{"compound": "amorphous InGaZnO4", "system": "In atom (bonded to 5 O; 2.30 Å from the defect) at an O vacancy holding two H (charge +2; as one H on metal and a hydroxyl; the missing O was bonded to 3 In; nearest metals In at 2.0 Å, In at 2.1 Å, In at 2.3 Å, Zn at 3.1 Å and In at 3.2 Å)", "method": "DFT (r2SCAN)", "remark": "such values missed their lab check, which had only other elements; a learned potential made the glass", "quadrupole coupling C_Q of ¹¹⁵In [MHz]": 337, "field-gradient asymmetry η": 0.71}